DFT results

HSE gives tetragonal SrAgO₂ (P4/mmm) a density of states within about 0.4 eV of the Fermi level of 0.118 states/eV per atom.
PET-OMat-S (machine-learned potential) predicts that a neutral Hf interstitial (Hfᵢ) in tetragonal MgScHfFe (P4mm) (32-atom cell, μi = μi(pure element)) (remark: doubtful: a label or description may not fit the structure that was computed) has a formation energy of 2.9 eV.
GGA-PBEsol gives a neutral Al vacancy (next to 8 Al and 6 Mn) in Mn3Al4 (I4/mmm) (35-atom cell, Al-rich) a formation energy of 1.9 eV.
SG4 predicts that a monoclinic CaSc₂Zn₉(100) slab (C2/m) (12.8-Å-thick slab) has a density of states within about 0.2 eV of the Fermi level of 0.624 states/eV per atom.
HSE gives a substitutional Sr impurity at the K site (Sr(K)) in monoclinic ordered K₀.₅Na₀.₅RuO₃ (C2/c) (1/4 substitution) (remark: not the ground state) a calculated gap between filled and empty levels of 1.154 eV and a largest spin moment on one atom of 0.510 μB.
PBEsol+DMFT predicts that a neutral Ba-site vacancy (V(Ba)) (12-fold site) in tetragonal Ba₃Rh₂O₇ (I4/mmm) (24-atom supercell) has a largest lasting moment of a d shell in the paramagnet of 0.560 μB and a largest instantaneous moment of a d shell of 1.509 μB.
SCAN+rVV10 predicts that the (001) surface of CaRhSn2 (Cmcm) (3.7 Å film) has a density of states within about 0.2 eV of the Fermi level of 0.995 states/eV per atom.
PBEsol+DMFT gives Cu substituting for Co (next to 8 Co and 4 Ir) in Ir3Co5 (I4/mmm) (1 in 20) a largest lasting moment of a d shell in the paramagnet of 0.877 μB and a largest instantaneous moment of a d shell of 1.684 μB.
HSE gives a cubic TaMnRuGa(110) slab (F-43m) (6.4-Å-thick slab) a net magnetic moment of 0.8 μB/atom.
HLE17 predicts that a two-dimensional crystal of rhombohedral MgAl₂Se₄ (R-3m) (2L) has an electron affinity of 4.5 eV.
BLYP predicts that a (101)-oriented film of MgZr₂Au₃ (thickness ≈ 12 Å, indexed as {301} in the underlying tetragonal cell, Hg substituted for the outermost Au) has a density of states within about 0.2 eV of the Fermi level of 0.819 states/eV per atom.
GGA-PBEsol gives a neutral Cu-site vacancy (V(Cu)) (site 7 of 7) in orthorhombic RhAuCu₁₄ (Amm2) (48-atom supercell) a density of states within about 0.4 eV of the Fermi level of 0.401 states/eV per atom.
HSE predicts that Ga substituting for Ti in MgTiF6 (R-3) (1 in 4) (remark: doubtful: it includes the strain energy of another functional's geometry) has a substitution energy of 9.3 eV.
GGA-PBEsol gives Zn2HfO4 (Pbam) a refractive index at 193 nm of 2.103, an extinction coefficient at 193 nm of 1.477 and a long-wavelength refractive index (mean over directions) of 2.155.
HSE gives the (001) surface of Pd2Au4In3 (C2/c) (5.1 Å film) a calculated band gap of 0.0 eV.
TM gives a neutral Te vacancy (next to 1 V and 2 Zr) in a sheet of Zr2VTe6 (27-atom cell, from the pure elements) (remark: doubtful: it includes the strain energy of another functional's geometry) a formation energy of 2.3 eV.